Simulation summary

calcium lead oxide Ca2PbO4 [Pbam], (011) surface plane / G₀W₀@r2SCAN, with the vacuum from r2SCAN / ionization energy (G0W0) 5.86 eV / depth of the G0W0 quasiparticle conduction band edge below the vacuum level 2.74 eV